| Formula | Space group | Case | Functional | Remark | Result |
|---|---|---|---|---|---|
| L12 FePt₃ | Pm-3m | - | MACE-MPA-0 (machine-learned potential) | not the ground state; without LO-TO splitting | highest optical phonon frequency at Γ 184 1/cm |
| ordered Ge₀.₁₂₅Si₀.₈₇₅ | Amm2 | -0.5% [001] uniaxial strain | DFT (PBEsol) | - | strain-induced change in total energy 0.188 meV atom⁻¹; tension-positive uniaxial stress -0.580 GPa |
| Ta2Ag | P-3m1 | - | rSCAN | doubtful: it includes the strain energy of another functional's geometry | formation energy 0.40 eV atom⁻¹ |
| lithium orthoantimonate (Li₃SbO₄) | I4/mmm | - | SevenNet-0 (machine-learned potential) | - | elastic stiffness c44 76.09 GPa; polycrystalline Poisson's ratio ν (Hill average) 0.155; aggregate compressional wave velocity VP 6.170 km s⁻¹; transverse elastic wave velocity in the polycrystal 3.943 km s⁻¹; ΘD (elastic) 606.3 K |
| Si₃H | P-3m1 | (0001) biaxial strain, ε∥ = +2%, ε⊥ = 0 | rev-vdW-DF2 | - | wavenumber of the lowest-lying optical phonon at the Brillouin zone centre (negative if imaginary) 75.28 1/cm |
| CdC6 | P6/mmm | - | DFT (PBE) | - | elastic stiffness c11 410.3 GPa; elastic stiffness c12 85.91 GPa; elastic stiffness c13 -0.18 GPa; elastic stiffness c33 2.11 GPa; elastic stiffness c44 0.09 GPa |
| InLi₃ | Fm-3m | constrained to the Li₃Cd lattice | DFT-LDA | - | elastic stiffness c44 36.67 GPa; polycrystalline Poisson's ratio ν (Hill average) 0.251 |
| tin telluride (SnTe) | Fm-3m | constrained to the GeTe lattice | DFT (PBE) | - | Voigt–Reuss–Hill shear modulus 34.05 GPa; Young's modulus (Voigt–Reuss–Hill average) 90.53 GPa; elastic stiffness c11 237.5 GPa; elastic stiffness c12 13.83 GPa; elastic stiffness c44 10.79 GPa; polycrystalline Poisson's ratio ν (Hill average) 0.329 |